Simulation summary

| Compound | System | Functional | Remark | Outward kinetic energy left to the BrAl once it has escaped (estimated after a recoil of 3.873 eV) [eV] | Outward kinetic energy left to the BrAl once it has escaped (estimated after a recoil of 3.936 eV) [eV] | Outward kinetic energy left to the BrAl once it has escaped (estimated after a recoil of 4.645 eV) [eV] | Outward kinetic energy left to the BrAl once it has escaped (estimated after a recoil of 4.909 eV) [eV] |
|---|---|---|---|---|---|---|---|
| initially clean Al(110) surface with Br at a coverage of 4.4 × 10¹⁴ cm⁻² | recoil ejection of Br from the surface, Br knocked outward at 0° to the surface normal, no atom higher, 1 Br-Al bond to the substrate, 0.90 nm² supercell at 0 K | r2SCAN molecular dynamics | not checked against measurements | 0.08 | 0.13 | 0.44 | 0.53 |